DFT results

Mo2C in Pbcn was studied in PET-MAD-S 1.6 (machine-learned potential), where its cell volume per atom equals 12.4 Å³ per atom.